Calculated properties

Ba2ScNbO6 (space group Amm2), same cell size and shape as Sr2ScNbO6 by DFT (PBEsol) (remark: doubtful) → hole mass (harmonic mean over directions) 1.603 m_e
ScAg2Cd (space group Fm-3m) by revTPSS → volume 18.5 Å³ per atom
NiAs-type MoN by r2SCAN meta-GGA → density of states within about 0.2 eV of the Fermi level 0.441 states/eV per atom, mean Fermi velocity 7.453 10⁵ m/s
VWSe4, atomically thin sheet by DFT (PBEsol) → theoretical band gap 0.00 eV
Cu2CdSnO4 (space group P-3m1), under biaxial strain of +1.5% in the (0001) plane by DFT (PBEsol) → volume 14.7 Å³ per atom
HfSiO4 (space group Cmmm) by GW (G0W0 from PBE) → theoretical band gap 3.67 eV; vs experimental value: HfSiO4 (amorphous): band gap 6.0 eV
GeFe2O4 (space group Fd-3m), P = 3 GPa by DFT (PBE) → theoretical band gap 0.00 eV; vs experimental value: GeFe2O4 (spinel, Fd-3m) at ambient pressure: optical gap 2.3 eV (single crystal, approximate, optical absorption edge)
LiTlSnAs2 (space group P-4m2) by MACE-MPA-0 (machine-learned potential) → volume 31.2 Å³ per atom
InAlN2 (space group Pmn21) by DFT (PBEsol) → volume 12.7 Å³ per atom
WMoN2 (space group P3m1) by PET-OMat-S (machine-learned potential) → formation energy -0.39 eV per atom
Pb4Zn2SeTe5 (space group Pm) by PBE0@PBE → theoretical smallest direct gap 2.074 eV
3C-SiC by PBE+D3(BJ) → theoretical smallest direct gap 4.544 eV; vs experimental value: smallest direct gap 6.0 eV (cubic, 300 K)
TiPtSi (space group F-43m), -1% uniaxial strain parallel to [001] by DFT (PBE) → volume 17.0 Å³ per atom
Na3LiZn2S4 (space group Imm2), P = 5 GPa by PBEsol+D3(BJ) → theoretical smallest direct gap 1.693 eV
Na2CoSnO4 (space group C2/m), under biaxial strain of -1% in the (001) plane by r2SCAN meta-GGA → magnetic moment 0.38 μB per atom
LaY3O6 (space group R3), -1% biaxial strain in the (0001) plane by DFT (PBEsol) → strain normal to the (0001) plane 1.166 %
MgCd2CoO4 (space group P3m1) by r2SCAN meta-GGA (remark: not the ground state) → magnetic moment 0.38 μB per atom
PdRu3Ge2Si2 (space group Pm), same cell size and shape as PdNi3Ge2Si2 by r2SCAN meta-GGA → density of states within about 0.2 eV of the Fermi level 0.576 states/eV per atom
Ca6SnSiN2 (space group Fm-3m) by MACE-MPA-0 (machine-learned potential) → bulk modulus 46 GPa
ZrSi5N8 (space group I-4) by DFT (PBE) → lowest optical phonon at the zone centre (negative if imaginary) 75.99 cm⁻¹, mean electronic relative permittivity 5.425
WCu (space group R-3m), (0001) biaxial strain, ε∥ = -2.25%, ε⊥ = 0 by SevenNet-0 (machine-learned potential) → energy relative to the unstrained cell 59.21 meV/atom, mean in-plane stress, positive in tension -30.57 GPa
3R-AgInO2, under biaxial strain of -0.5% in the (0001) plane by PET-MAD-S 1.6 (machine-learned potential) → energy relative to the unstrained cell 0.451 meV/atom, mean in-plane stress, positive in tension -0.999 GPa
Na2Be3S4 (space group P-6m2), under biaxial strain of +1.2% in the (0001) plane by DFT (PBE) → energy relative to the unstrained cell 3.157 meV/atom, mean in-plane stress, positive in tension 1.991 GPa
NbTa (space group P4/mmm) by SCAN → density of states within about 0.2 eV of the Fermi level 1.097 states/eV per atom
InB5N5P (space group P3m1) by r²SCAN+D3(BJ) → density of states within about 0.4 eV of the Fermi level 0.265 states/eV per atom
HfZrSeS3O2, atomically thin sheet, ε_biax = -2% in plane by DFT (PBEsol) (remark: doubtful) → ionization energy 4.91 eV
WSSe (space group P-6m2), under biaxial strain of -1% in the (0001) plane by SevenNet-0+D3(BJ) (machine-learned potential) → volume 18.5 Å³ per atom
Ge2Si (space group C2/m), P = 8 GPa by GW (G0W0 from PBEsol) → theoretical smallest direct gap 1.448 eV
RbAg4In6 (space group P-6m2) by r2SCAN meta-GGA → density 7.494 g/cm³, mean distance to the nearest neighbour 2.973 Å, lattice constant a 8.209 Å, lattice constant c 4.579 Å, mean distance from the Ag site to its first shell of neighbours 2.945 Å
GaScO3 (space group R3m) by DFT (PBE) → formation energy -2.45 eV per atom
Au4AgPdSn2 (space group R3m) by DFT-LDA → density of states within about 0.2 eV of the Fermi level 0.306 states/eV per atom
HgZnTe2 (space group P-4m2), -0.75% uniaxial strain parallel to [110] by DFT (PBEsol) → energy relative to the unstrained cell 0.177 meV/atom, uniaxial stress, positive in tension -0.228 GPa